Simulation summary

Ti2S in Pnnm, interstitial P by r2SCAN meta-GGA -> volume that one added P atom takes up 21.9 Å³, change of the cell's net moment with one P atom added 0.55 μB
Tb2NiRh2 in Cmce, #64 by r2SCAN meta-GGA -> density 10.27 g/cm³, energy above competing phases 47 meV/atom, states at Fermi level 0.50 per eV per atom
Zr2Ag in I4/mmm, #139 by r²SCAN+rVV10 -> surface energy of the lowest termination of the easiest face 1.43 J/m², work function of the lowest termination of the easiest face 3.93 eV
Nb2AlC MAX phase in P6_3/mmc, #194 by r²SCAN+rVV10 -> volume 14 Å³ per atom